First-principles data

- TiNb3C2N2 (R3m), neutral Ti vacancy, 32-atom cell, from the pure elements: LDA (remark: doubtful: it includes the strain energy of another functional's geometry) E_form 5.55 eV